Computed values

Formula; Symmetry; Theory; Remark; Formation energy referenced to the R3m phases of Cs₃PS₃ and Cs₃PSe₃ [meV/atom]
monoclinic Cs₃PSe₂S; Cm; SCAN+rVV10; doubtful: it includes the strain energy of another functional's geometry; 4.558